Calculated properties

| crystal | space group | case | theory | result |
|---|---|---|---|---|
| NbAu2Zn3 | No. 123 | - | HISS | density of states within about 0.2 eV of the Fermi level 0.337 states/eV per atom |
| Ta3V2Mo3 (010) | No. 71 | slab thickness = 11.2 Å | PBEsol | density of states within about 0.2 eV of the Fermi level 0.940 states/eV per atom |
| Ta8Ru | I4/mmm | - | HISS | density of states within about 0.2 eV of the Fermi level 0.668 states/eV per atom |
| Ti2Pt | No. 139 | - | vdW-DF-cx | density of states within about 0.2 eV of the Fermi level 0.604 states/eV per atom; mean Fermi velocity 4.640 10⁵ m/s |